Computed values

MgGa2SnAs4 in I-42m, Ge substituting for Ga, 1 in 8 by HSE => calculated largest gap near E<sub>F</sub> 0.712 eV, calculated energy of the lowest unoccupied state relative to the highest occupied state 0.000 eV
Hf3Cu4Si4 in Immm by SOGGA11 => calculated band gap 0.00 eV
MgLaPt<sub>4</sub>Al<sub>2</sub> in R-3m by LDA => DOS near E<sub>F</sub> (about ±0.4 eV) 0.371 states/eV per atom
V<sub>5</sub>CrPd<sub>2</sub> in P-4m2 by SevenNet-0 (machine-learned potential) => bulk elastic modulus 199 GPa
Co<sub>7</sub>Cu in Fm-3m, Zn-on-Cu substitution, sublattice concentration 1/4 by r²SCAN => substitutional energy -0.05 eV
Mg<sub>5</sub>Zn<sub>2</sub>O<sub>7</sub> in Immm by rigid-ion Morse (force field) => G<sub>VRH</sub> 104.2 GPa, Young's modulus E in the Hill approximation 260.5 GPa, ν<sub>H</sub> 0.251
NbAu<sub>2</sub> in P6/mmm, Sb-on-Au substitution, sublattice concentration 1/18 by GGA-PBEsol (remark: doubtful) => substitutional energy 1.62 eV
Ca<sub>2</sub>LuSbO<sub>6</sub> in R-3, (11-20) surface plane, 11.4 Å thin film by GGA-PBEsol => calculated band gap 2.31 eV
RbTlS in C2/m, (110) surface plane, 12.6 Å thin film by HISS => calculated direct gap E<sub>g</sub>,dir 2.116 eV
CaAgF<sub>3</sub> in R3c, (11-20) surface plane, 5.9 Å thin film by HISS => calculated band gap 5.27 eV
Na<sub>3</sub>Cu<sub>3</sub>P<sub>2</sub>Se<sub>4</sub>S<sub>4</sub> in P1 by r²SCAN => Na<sub>3</sub>Cu<sub>3</sub>P<sub>2</sub>S<sub>8</sub>–Na<sub>3</sub>Cu<sub>3</sub>P<sub>2</sub>Se<sub>8</sub> mixing energy (P1 endmembers as reference) 0.341 meV per atom
RbLuO<sub>2</sub> in P6<sub>3</sub>/mmc, (11-20) surface plane, 5.1 Å thin film by r²SCAN => surface energy 1.18 J/m^2
ZnCuAl<sub>4</sub>O<sub>8</sub> in F-43m by GGA-PBEsol => ΔH<sub>f</sub> -2.55 eV/atom
Ta<sub>4</sub>WC<sub>5</sub> in I4/mmm by MS0 (remark: doubtful: it includes the strain energy of another functional's geometry) => ΔH<sub>f</sub> -0.29 eV/atom
Cr<sub>2</sub>ZrS<sub>4</sub> in C2/m, (001) surface plane, 5.4 Å thin film by HSE => magnetization M 0.93 μB per atom
CaV<sub>2</sub>O<sub>5</sub> in Cmcm by HSE => calculated band gap 3.40 eV
β-SrCN<sub>2</sub>, (10-10) surface plane, 3.4 Å thin film by HISS => calculated band gap 2.63 eV
LaZnGa3 in I4mm, Al substituting for Ga (5-fold site), 1 in 15 by GGA-PBEsol => DOS near E<sub>F</sub> (about ±0.4 eV) 0.272 states/eV per atom
Pt<sub>2</sub>PdNi<sub>4</sub> in R3m, (11-20) surface plane, 5.3 Å thin film by r2SCAN+rVV10 => magnetization M 0.67 μB per atom
In2Al5As7 in Cm, neutral Al vacancy (site 5 of 5), 42-atom cell, from the pure elements by PET-OMat-S (machine-learned potential) => defect formation energy 3.60 eV
Hf<sub>2</sub>PtSe<sub>4</sub>TeS in Cm by r2SCAN+rVV10 => calculated band gap 0.51 eV
ordered AgBr<sub>0.5</sub>Cl<sub>1.5</sub> in Pm by r2SCAN+D3(BJ) => a-axis length 6.645 angstrom, unit-cell parameter b 3.617 angstrom, unit cell dimension c 6.778 angstrom, D<sub>calc</sub> 4.505 g/cc, mean distance to the closest neighbouring atom 2.488 angstrom, lattice angle β of the conventional cell 114.5 °
TaRu<sub>2</sub>Fe in Fm-3m, (110) surface plane, 8.6 Å thin film by vdW-DF2 => magnetization M 0.98 μB per atom
Ca<sub>3</sub>CuIn<sub>3</sub>Si<sub>2</sub> in P-62m, (10-10) surface plane, 6.2 Å thin film by LDA => DOS near E<sub>F</sub> (about ±0.2 eV) 0.877 states/eV per atom
Zr<sub>2</sub>Si in I4/mcm, Y-on-Zr substitution, doped with 6.25% yttrium by HSE => DOS near E<sub>F</sub> (about ±0.4 eV) 0.453 states/eV per atom
Cu<sub>2</sub>GeTe<sub>3</sub> in Cm, Be-on-Ge substitution, sublattice concentration 1/5 by HSE12s => DOS near E<sub>F</sub> (about ±0.4 eV) 0.230 states/eV per atom
WSnS<sub>4</sub> in Cm, sheet, thickness of 4 layers by r2SCAN+rVV10 => DOS near E<sub>F</sub> (about ±0.2 eV) 0.258 states/eV per atom
cation-ordered rock-salt Li<sub>3</sub>NbO<sub>4</sub> by HSE => a-axis length 8.385 angstrom; vs experimental value: a = 8.433 Å (cubic, powder X-ray diffraction)
TiCr2 in Fd-3m, Hf substituting for Cr, 1 in 16 by LDA => DOS near E<sub>F</sub> (about ±0.4 eV) 0.812 states/eV per atom
ZrTi<sub>4</sub>NbN<sub>6</sub> in P3m1, neutral N vacancy (site 3 of 6), 48-atom supercell by GGA-PBEsol (remark: doubtful: the cells may differ in a second way, such as a distortion that only some of them made, so their differences needn't come from the stated change) => DOS near E<sub>F</sub> (about ±0.4 eV) 0.401 states/eV per atom
KNaRu<sub>2</sub>O<sub>6</sub> in C2/c, Sr-on-K substitution, sublattice concentration 1/4 by r2SCAN+D3(BJ) (remark: not the ground state) => net spin magnetization integrated over the cell 7 μ_B, largest atomic spin magnetic moment 0.496 μ_B
Ta<sub>8</sub>In<sub>2</sub>SnPbC<sub>4</sub> in Imm2 by r2SCAN+rVV10 (remark: doubtful: it includes the strain energy of another functional's geometry) => Ta<sub>4</sub>InSnC<sub>2</sub>–Ta<sub>4</sub>InPbC<sub>2</sub> mixing energy (P-6m2 endmembers as reference) 2.062 meV per atom